TaSe2 in P-6m2 by vdW-DF3-opt2 => density of states within about 0.4 eV of the Fermi level 0.680 states/eV per atom